First-principles data

Ta5Nb4Pt (P4/mmm, no. 123), (101) slab, slab thickness = 9.6 Å by DFT-PBEsol -> work function 3.7 eV
Ta8Nb3 (C2/m, no. 12), (110) slab, slab thickness = 13.3 Å by DFT-HSE06 -> density of states within about 0.2 eV of the Fermi level 0.953 states/eV per atom
Hf5TiN6 (P-6m2, no. 187) by r2SCAN+SOC -> density of states within about 0.4 eV of the Fermi level 0.242 states/eV per atom
Co3Ni2Si5 (P4/mmm), (110) surface, 5.9 Å film by DFT (LDA) (remark: doubtful: it includes the strain energy of another functional's geometry) -> surface energy 1.1 J/m²
Y2CI2 (R-3m, no. 166), nanosheet, 2-layer-thick film by rVV10 -> cleavage energy 0.3 J/m²
In3Ga2Al3P8 (Cm), Ru substituting for Ga (site 1 of 2), 1 in 4 by DFT-r2SCAN -> lattice constant a 25.88 Å, lattice constant b 3.997 Å, lattice constant c 6.871 Å, mean distance from the doped site to its 4 nearest neighbours 2.283 Å, change in volume per atom -0.705 %
Cs2TlCl5 (I4mm), (100) surface, 15.4 Å film by SOGGA -> ionization energy 7.1 eV
CsCl-type CoSi, Zn substitutional on Co, 3.12% Zn doping by DFT-r2SCAN -> lattice constant a 2.770 Å, mean distance from the doped site to its 8 nearest neighbours 2.470 Å, change in volume per atom 0.814 %
Y3WO7 (C2221), neutral W vacancy, 44-atom cell by DFT-r2SCAN -> density of states within about 0.4 eV of the Fermi level 0.369 states/eV per atom
Ti5V3Al2N6 (P3m1, no. 156), Hf substitutional on Ti (site 3 of 5), 5% Hf doping by vdW-DF -> density of states within about 0.4 eV of the Fermi level 0.534 states/eV per atom
W2Al (P-3m1), (11-20) surface, 6.6 Å film by EAM (force field) -> surface energy 1.8 J/m²
TaWO4 (Cm), sheet, 2 layers by DFT-r2SCAN -> density of states within about 0.2 eV of the Fermi level 0.325 states/eV per atom
Cr2Co3Ni3S8 (F222, no. 22) by OFR2 -> density of states within about 0.4 eV of the Fermi level 0.744 states/eV per atom, spin polarisation near the Fermi level -14.31 %, largest spin moment on one atom 1.469 μB
Ta12SnAu3 (Fm-3) by SG4 -> calculated band gap 0.0 eV
BaO8Cl2 (Fddd), neutral O vacancy (3-fold site), 44-atom cell by DFT-HSE06 -> calculated widest gap near the Fermi level 7.117 eV, calculated gap between filled and empty levels 7.117 eV
Sc4GeTe3 (Cmmm), Sb substituting for Ge, 1 in 4 by DFT-r2SCAN -> substitution energy 0.0 eV